Simulation summary

Formula; Space group; Method; Result
C₁₂H₄F₄I₂O₂; #2; HSE06+D3(BJ); calculated minimum direct energy gap 2.149 eV
Co₂PdFe₄; #107; MACE-MPA-0 (machine-learned potential); incompressibility 180 GPa